Na-Al codoped zincblende ZnO with 25% and 25% of the cations replaced, respectively (stress-free, one quasi-random Zn24Na12Al12O48 cell) was studied in r2SCAN+rVV10 (remark: not checked against measurements), where its lattice constant a equals 4.571 Å.
Within LAK on r2SCAN geometries, an O atom (bonded to 1 In, 1 Ga and 2 Zn at 1.87 to 2.27 Å) in amorphous phase of In-Ga-Zn-O with 3:1:1 cation stoichiometry (defect-free, quenched sample 5) (remark: such values missed their lab check; a learned potential made the glass) is found to have a quadrupole coupling C_Q of ¹⁷O of 2.46 MHz.
Within DFT-r2SCAN, an O atom (bonded to 2 Ga and 1 Zn; 2.88 Å from the defect) at interstitial H (charge -1; as H on metal; nearest metals Ga at 1.6 Å, Ga at 2.5 Å, Zn at 2.7 Å, Ga at 2.8 Å and Zn at 3.0 Å) in amorphous Ga-Zn-O with Ga:Zn = 1:1 (remark: such values missed their lab check; a learned potential made the glass; usually not the lowest form at this charge; includes a lasting rearrangement of the glass) is found to have a quadrupole coupling C_Q of ¹⁷O of 3.99 MHz and a field-gradient asymmetry η of 0.34.
The band of the C-N stretch of N bonded to C and Mo (mixed with the rock of CH3 bonded to C; skeletal bend at C bonded to three C and N; the lower in wavenumber of 2 such; one mode per cell) at the reacting site after the step O-H* + Mo(NtBu)2(NMe2)2 → O-Mo(NtBu)2(NMe2)* + HNMe2 on α-cristobalite SiO2(101) with 4.9 single silanols per nm² (1.6 nm² cell) was studied in r2SCAN+rVV10 (remark: not checked against measurements; the product may have lower forms), where its infrared intensity (per cell, field normal to the surface) equals 0.5 km/mol.
InGaZnO4 (R3m) containing 1.4×10²¹ cm⁻³ of Tl_Zn defects (11.1% of Zn sites) (crystal with Ga and Zn in separate layers, periodic array of neutral dopants, at the undoped r2SCAN lattice, site symmetry m) was studied in DFT-r2SCAN (remark: not checked against measurements; the cell's shape limits the site symmetry), where its mean nearest-neighbor distance of Tl equals 2.179 Å, its shortest nearest-neighbor distance of Tl equals 2.137 Å, its longest nearest-neighbor distance of Tl equals 2.196 Å, its displacement of Tl from the lattice site equals 0.05 Å and its mean nearest-neighbor distance of the replaced atom in the undoped host equals 1.987 Å.
Within optB88-vdW//rev-vdW-DF2, the reaction CH3N* → CH2N* + H* on Co/Si-terminated CoSi2(110) (remark: not checked against measurements) is found to have a reaction energy (each species adsorbed separately) of 0.77 eV.
Within PBEsol (partly with r2SCAN force constants) + T-matrix and Boltzmann transport, Cl_{C} in 4H-SiC (4H polytype, hexagonal (h) C site, neutral, 1 unpaired electron, averaged over directions) (remark: the same calculation in r2SCAN missed its lab check; leaves out scattering by the defect's spin or reorientation; from a small supercell, whose images affect the defect strongly) is found to have a threshold defect concentration (lowering the lattice thermal conductivity at 300 K by 10%) of 3.6e+18 cm⁻³ and a threshold defect concentration (lowering the lattice thermal conductivity at 300 K by 50%) of 6.8e+19 cm⁻³.
Ni_{B} in BN [F-43m] (net spin 2 μB at charge +1 and 3 μB at charge 0) was studied in HISS (remark: this method missed its lab check), where its transition level above valence band (+1/0) equals 0.25 eV and its transition level below conduction band (+1/0) equals 6.41 eV.
P_{i} in MgZn3Se4 [P-43m] (an ordered alloy) was studied in DFT-r2SCAN (remark: the spin is unsure; a lower state may be missing; the guest may have taken a host atom's site), where its unpaired electrons (charge +3) equals 0.0.
Within rev-vdW-DF2, solid Os(C12H13)(C5Me5) (C12H13 has SMILES CC1(C)C=CC=C2C=CC=C[C-]21) (molecular crystal, space group P21/c, 4 formula units per primitive cell, hypothetical packing copied from the Ru analogue) is found to have a density of 1.787 g/cm³ and a lattice constant along the unique axis of 8.481 Å.
the aqueous cleavage of the Si-N bond of Si(NHSiH3)2(OH)-NHSiH3 (a cluster model of silicon nitride) by H2O2 (keeping its O-O bond) (3 further explicit waters, etchant at 1 mol/L, associative path) was studied in ωB97M-V/SMD//B3LYP-D4 (remark: this method missed its lab check; ωB97M-V's Si-N barriers are far below those from measured etch rates), where its Gibbs energy barrier at 25 °C (largest rise from the reactants or any minimum reached first) equals 95.2 kJ/mol, its log10 of the Eyring rate per bond in s⁻¹ (25 °C, 1 mol/L of etchant) equals -3.9 and its log10 of the second-order Eyring rate constant per bond in L mol⁻¹ s⁻¹ (25 °C, dilute limit) equals -3.9.
Within ωB97M-V/C-PCM//B3LYP-D4 with no outer waters and a literature proton hydration energy, the reaction [Ca(NO3)(H2O)6]⁺(aq) ⇌ [Ca(NO3)(OH)(H2O)5](aq) + H⁺(aq) (ligand, in any protonation state: nitrate) (remark: the same calculation in ωB97M-V/SMD missed its lab check) is found to have a pKa at 25 °C of 15.3.